r²SCAN predicts that a Ga atom (neighbours O at 1.83, 1.85 and 1.87 Å; H at 1.52 Å; nearest metal Ga at 2.83 Å; 1.52 Å from the defect) at an O vacancy holding two H (charge 0; as two H on metals; the missing O was bonded to 3 Ga; nearest metals Ga at 1.9 Å, Ga at 1.9 Å, Ga at 2.1 Å, Ga at 3.1 Å and Ga at 3.6 Å) in amorphous In-Ga mixed oxide with a molar In-to-Ga ratio of 1:5 (remark: such values missed their lab check; a learned potential made the glass) has a quadrupole coupling C_Q of ⁷¹Ga of -30.7 MHz and a field-gradient asymmetry η of 0.67.